Task: estimate the r²SCAN+rVV10 result for the band of the Si-O stretch of OH bonded to Si (mixed with the bend of OH bonded to Si; motion of the slab's own bonds; the higher in wavenumber of 2 such; one mode per cell) at the reacting site before the step O-H* + SiMe3(OEt) → O-SiMe2(OEt)* + CH4 on amorphous SiO<sub>2</sub> surface model (OH coverage = 4.1 nm⁻²) (1.5 nm² cell) (remark: not checked against measurements; one small patch, and a learned potential made the glass).
Answer: IR intensity per cell with the field normal to the surface 1.9 km/mol

Task: estimate the rev-vdW-DF2 result for the band of the symmetric C-H stretch of CH3 bonded to Si (one mode per cell) at the reacting site after the step SiH3CH3(g) → SiH2CH3* + H* (at neighbouring atoms of two dimers in one row (bare Si and bare Ge)) on (2×1) reconstruction of clean Si(001) (2.4 nm² cell) (remark: not checked against measurements; the product may have lower forms).
Answer: IR intensity per cell with the field normal to the surface 0.1 km/mol

Q: What does PBEsol give for the band of the bend of NH bonded to two Si (mixed with the antisymmetric Si-N stretch of NH bonded to two Si; the higher in wavenumber of 2 such; 2 modes per cell) at the reacting site after the step N-H* + HfCl4 → N-HfCl3* + HCl on β-Si<sub>3</sub>N<sub>4</sub>(0001) (NH<sub>2</sub>: 6.0 nm⁻², NH: 6.0 nm⁻²) (1.5 nm² cell) (remark: not checked against measurements; the product may have lower forms; rough, from few k-points)?
A: The IR band intensity per simulation cell (sum over both field directions parallel to the surface) is 500 km/mol.

Q: What does rev-vdW-DF2 give for the band of the symmetric Ru-C stretch of CH2 bonded to C and two Ru (mixed with the skeletal bend at CH2 bonded to C and two Ru; one mode per cell) at the reacting site after the step ZnEt2 → ZnEt* + Et* on Ru(0001), with a quarter layer of O in hcp hollows (2×2) (1.0 nm² cell) (remark: not checked against measurements; the product may have lower forms)?
A: The IR intensity per cell with the field normal to the surface is 0.0 km/mol.